compound; symmetry; method; theoretical difference between the minimum direct gap and the fundamental gap with the optimally tuned hybrid functional [eV]
cubic double perovskite Sr2CdWO6; No. 225; an optimally tuned hybrid (PBE-based, with a spin-orbit correction); 0.08